formula	space group	method	remark	result
strontium vanadium oxide Sr3VO4	P2/c, monoclinic	GGA-PBEsol	doubtful	effective mass of electrons 1.63 mₑ
NbIrTiAl	F-43m	OFR2	not the ground state	calculated electronic band gap 0.00 eV